When Mg2CdSnO4 (space group P4mm) is calculated with DFT-PBE, the enthalpy of formation is -1.62 eV atom⁻¹.